DFT results

CuI (copper(I) iodide) (space group P3m1) (biaxially strained by +1% in the (0001) plane) was studied in PBE+D3, where its directionally averaged hole effective mass (harmonic mean) equals 0.708 mₑ. Experiment gives unstrained CuI (F-43m) a hole mass of 1.4 m_e (from emission band temperature shift, exciton-electron collision emission). Mg4ZnSe5 (space group I4/m) was studied in DFT (r2SCAN) (remark: doubtful), where its directionally averaged hole effective mass (harmonic mean) equals 0.666 mₑ. perovskite sodium magnesium fluoride (space group Pnma) (uniaxial [100] strain of +4.5%, laterally clamped) was studied in DFT (r2SCAN) (remark: doubtful), where its directionally averaged hole effective mass (harmonic mean) equals 8.383 mₑ. MgCdGe2P4 (space group I-4) was studied in revTPSS, where its directionally averaged hole effective mass (harmonic mean) equals 0.269 mₑ. CsRbPb2Br6 (space group P4/mmm) was studied in DFT (PBE), where its directionally averaged hole effective mass (harmonic mean) equals 0.153 mₑ. Within DFT (PBEsol), TaNb2BiO10 (space group P-4) (remark: doubtful) is found to have a directionally averaged hole effective mass (harmonic mean) of 2.063 mₑ. cubic barium zirconate (space group Pm-3m) was studied in AM05 (remark: doubtful), where its directionally averaged hole effective mass (harmonic mean) equals 1.191 mₑ. orthorhombic MgSiN2 (space group Pna21) (-1% uniaxial strain along [100]) was studied in DFT (PBE), where its directionally averaged hole effective mass (harmonic mean) equals 1.443 mₑ, its strain-induced change in total energy equals 0.846 meV atom⁻¹ and its σ_uniaxial (tensile > 0) equals -2.403 GPa. Within r2SCAN+D3(BJ), WMoS2Se2 (space group Pm) (+3% biaxial strain in the (001) plane) is found to have a directionally averaged hole effective mass (harmonic mean) of 0.663 mₑ, a strain-induced change in total energy of 26.34 meV atom⁻¹ and an average of the two in-plane principal stresses (tension taken as positive) of 7.153 GPa. ZnN4H8Br2 (space group C2/m) ((001) plane strained biaxially by +2%, remaining dimensions unchanged) was studied in DFT (PBEsol), where its directionally averaged hole effective mass (harmonic mean) equals 1.724 mₑ, its strain-induced change in total energy equals 0.920 meV atom⁻¹ and its average of the two in-plane principal stresses (tension taken as positive) equals 0.995 GPa. HfZrTi2O8 (space group C2/m) was studied in DFT (r2SCAN), where its directionally averaged hole effective mass (harmonic mean) equals 1.960 mₑ. HfZrTiO6 (space group P3m1) was studied in mBJ, where its directionally averaged hole effective mass (harmonic mean) equals 0.772 mₑ.